DFT results

- dimerized Si(100) (2×1) with a single Br chemisorbed on every dimer atom, one impact of a neutral 50 eV Ar atom, incident at 75° from the normal, on a line that passes 1.18 Å from Br 2.1 Å above the top and 0.66 Å from Br 2.1 Å above the top, slab at 0 K, at the moment of the greatest force on the projectile: r2SCAN+rVV10 on r2SCAN geometries (remark: not checked against measurements; one trajectory, not a mean) potential energy (relative to the slab at rest and the projectile far away) 8.11 eV
- rearranged form of amorphous SiO2 with F, one impact of a neutral 25 eV Kr atom, incident along the normal, on a line that passes 0.56 Å from F 1.4 Å below the top and 0.92 Å from Si 2.3 Å below the top, slab at 0 K, at the moment of the greatest force on the projectile: r2SCAN+rVV10 on r2SCAN geometries (remark: not checked against measurements; one trajectory, not a mean; a learned potential made the glass) potential energy (relative to the slab at rest and the projectile far away) 5.67 eV
- rearranged form of amorphous Si3N4 with NH2 and NH, one impact of a neutral 25 eV He atom, incident along the normal, aimed at a point 0.1 Å from the highest Si atom, on a line that passes 0.60 Å from H 0.7 Å above the top and 0.66 Å from N at the top, slab at 0 K, at the moment of the greatest force on the projectile: PBEsol on r2SCAN geometries (remark: not checked against measurements; one trajectory, not a mean; a learned potential made the glass) potential energy (relative to the slab at rest and the projectile far away) 10.20 eV